We ran r²SCAN+rVV10 on the reaction N-H* + BCl3 → N-BCl2* + HCl (first ligand exchange) on Si(100)-2×1 slab with one NH2 on every dimer atom on one side of the row and one H on every dimer atom on the other (1.18 nm² surface cell) and found that its ZPE contribution to Ea (from the adsorbed state) is -0.11 eV, its zero-point energy of the transition state relative to that of the isolated reactants is 0.02 eV, its vibrational zero-point contribution to the adsorption energy ΔE_ads in the pre-reaction complex is 0.13 eV and its ZPE correction to the reaction energy from separated reactants to separated products is -0.06 eV.